Calculated properties

PBEsol on HSE06 geometries gives the complex formed by Ga replacing Al and a vacancy on the O sublattice in theta-aluminum oxide (space group C2/m) (charge +1, spin 1/2, on the Al site with 4 O at a mean 1.77 Å and the O site with 3 Al at a mean 1.83 Å, about Cs symmetry, nucleus: Al with 5 O at 1.83 to 1.96 Å, 3.36 Å from the atom with the most spin, mean of 2 alike) (remark: this charge is never the stable one; the isotropic part lacks core polarization) an isotropic hyperfine parameter a for ²⁷Al of 24.1 MHz and a ²⁷Al anisotropic hyperfine constant b (A∥ = a + 2b) of 3.71 MHz.